Within RPBE//rev-vdW-DF2, the reaction Ru(C6H6)(tmm)* → Ru(C6H6)* + tmm* on Ru(0001) precovered with 10.1 O per nm² (1.59 nm² cell, tmm: trimethylenemethane) (remark: the path may rise further; only an estimate, as no saddle converged) is found to have a TS energy vs. gas-phase reactant of 1.05 eV.